According to DFT (PBEsol), Al at the Cu/TiN coincidence phase boundary with (111) planes facing each other and N-terminated TiN (areal solute density 1/0.66 nm⁻², commensurate 4:3 surface cells, θ = 30°, ε(TiN) = -2.4%, -2.4%) (remark: the same calculation in r2SCAN missed its lab check; an idealized interface, with no sites tried inside the TiN) has a ΔW_sep per solute atom (Rice-Wang), solute on the Cu fracture surface, negative for embrittlement of 0.45 eV. At the DFT (PBEsol) level, Ta substituting for Ni at the Σ5 (310)[001] symmetric tilt grain boundary in CsCl-type NiAl (one solute atom per 0.78 nm²) (remark: not checked against measurements) shows a Rice-Wang embrittlement energy per solute atom, signed negative for embrittlers and positive for cohesion enhancers, solute at its lowest-energy site on either fracture surface of 0.60 eV. At the DFT (r2SCAN) level, interfacial Mn in the Ir(111)/Si3N4(0001) coincidence interface (beta polymorph of Si3N4) (areal solute density 1/1.60 nm⁻², commensurate 25:3 surface cells, θ = 30°, ε(Si3N4) = 3.2%, 3.2%) (remark: this method missed its lab check; an idealized interface, with no sites tried inside the Si3N4) shows a ΔW_sep per solute atom (Rice-Wang), solute on the Ir fracture surface, negative for embrittlement of 0.24 eV and a solute-induced change in work of separation, with the solute on the Ir side after fracture of 0.02 J/m^2. At the RPBE level, Cu on the Mo site at the (112)[1-10] symmetric tilt grain boundary in C11b MoSi2 (1 solute atom per 0.82 nm²) (remark: not checked against measurements) shows a Rice-Wang embrittlement energy per solute atom, signed negative for embrittlers and positive for cohesion enhancers, solute at its lowest-energy site on either fracture surface of -1.97 eV. At the DFT (PBEsol) level, Cl at the coincidence interface of Mo(110) with Ru(0001) (one solute atom per 1.05 nm², matched at 15:16 surface cells, rotated by 24.7°, Ru strained by 3% and 0.9%) (remark: the same calculation in r2SCAN missed its lab check; an idealized interface, with no sites tried inside the Ru) shows a ΔW_sep per solute atom (Rice-Wang), solute on the Ru fracture surface, negative for embrittlement of -4.18 eV. According to RPBE, O at the Σ5 (310)[001] symmetric tilt grain boundary in bcc Mo (one solute atom per 0.78 nm²) (remark: only its sign in r2SCAN was checked against measurements) has a Rice-Wang embrittlement energy per solute atom, signed negative for embrittlers and positive for cohesion enhancers, solute at its lowest-energy site on either fracture surface of -2.31 eV. At the RPBE level, Cu_Si at the (211) twin boundary in C11b WSi2 (1 solute atom per 0.85 nm²) (remark: not checked against measurements) shows a Rice-Wang embrittlement energy per solute atom, signed negative for embrittlers and positive for cohesion enhancers, solute at its lowest-energy site on either fracture surface of 0.45 eV. At the RPBE level, P substituting for Sc at the Σ5 (310)[001] symmetric tilt grain boundary in L12 Al3Sc (one solute atom per 1.06 nm²) (remark: not checked against measurements) shows a Rice-Wang embrittlement energy per solute atom, signed negative for embrittlers and positive for cohesion enhancers, solute at its lowest-energy site on either fracture surface of -0.93 eV. According to DFT (PBEsol), interfacial S in the Rh(111)/N-TaN(0001) coincidence interface (N-terminated TaN, WC structure type) (areal solute density 1/1.00 nm⁻², commensurate 16:13 surface cells, θ = 13.9°, ε(TaN) = 1.5%, 1.5%) (remark: the same calculation in r2SCAN missed its lab check; an idealized interface, with no sites tried inside the TaN; the fracture surfaces are metastable) has a Rice-Wang embrittlement energy per solute atom, signed negative for embrittlers and positive for cohesion enhancers, solute ending up on the TaN fracture surface of -0.76 eV. According to DFT (PBEsol), Cl substituting for Si at the (110) twin boundary in MnP-type NiSi (one solute atom per 0.68 nm²) (remark: not checked against measurements; the fracture surfaces are metastable) has a change in ideal work of separation per segregant atom, Rice-Wang thermodynamic model, segregant remaining at its as-fractured site (negative if embrittling) of -2.87 eV. At the RPBE level, RhAl (CsCl prototype), Σ5 (310)[001] symmetric tilt GB, Cu on Rh site (1 solute atom per 0.84 nm²) (remark: not checked against measurements) shows a Rice-Wang embrittlement energy per solute atom, signed negative for embrittlers and positive for cohesion enhancers, solute at its lowest-energy site on either fracture surface of -0.16 eV. According to RPBE, Al substituting for Co at the (112)[1-10] Σ3 symmetric tilt grain boundary in fluorite-type CoSi2 (1 solute atom per 1.04 nm²) (remark: not checked against measurements; the fracture surfaces are metastable) has a Rice-Wang embrittlement energy per solute atom, signed negative for embrittlers and positive for cohesion enhancers, solute at its lowest-energy site on either fracture surface of -1.87 eV. According to DFT (r2SCAN), C at the Σ13 (320)[001] symmetric tilt grain boundary in fcc Cu (one solute atom per 0.69 nm²) (remark: only its sign was checked against measurements) has a Rice-Wang embrittlement energy per solute atom, signed negative for embrittlers and positive for cohesion enhancers, solute at its lowest-energy site on either fracture surface of -0.04 eV and a W_sep(segregated) − W_sep(clean), solute at the lowest-energy site on either fracture surface of -0.01 J/m^2. According to DFT (PBEsol), Cu at the Σ3 (111)[1-10] symmetric tilt grain boundary in fcc Rh (one solute atom per 0.75 nm²) (remark: only its sign in r2SCAN was checked against measurements) has a Rice-Wang embrittlement energy per solute atom, signed negative for embrittlers and positive for cohesion enhancers, solute at its lowest-energy site on either fracture surface of -0.29 eV. At the RPBE level, IrAl (CsCl prototype), Σ5 (310)[001] symmetric tilt GB, Co on Ir site (1 solute atom per 0.85 nm²) (remark: not checked against measurements) shows a Rice-Wang embrittlement energy per solute atom, signed negative for embrittlers and positive for cohesion enhancers, solute at its lowest-energy site on either fracture surface of 0.14 eV. At the DFT (r2SCAN) level, Bi-doped Cu(111)/bcc Ta(110) coincidence interface (one solute atom per 0.78 nm², with Ta strained 3.1% and -2.7% to fit a 14:10 surface-cell match at 10.2° rotation) (remark: this method missed its lab check; an idealized interface, with no sites tried inside the Ta; the conductor would break within itself first) shows a ΔW_sep per solute atom (Rice-Wang), solute on the Cu fracture surface, negative for embrittlement of -2.12 eV and a solute-induced change in work of separation, with the solute on the Cu side after fracture of -0.44 J/m^2.